Simulation summary

Task: estimate the r2SCAN with HSE06 band edges result for Nb_{La} in C-type lanthana (24d site, 6-fold O coordination, mean distance 2.45 Å) (remark: less sure for a partly filled d or f shell; r2SCAN misplaces the host's 4f levels; the host's gap may be too narrow).
Answer: transition level above valence band (0/-1) 4.46 eV and transition level below conduction band (0/-1) 0.46 eV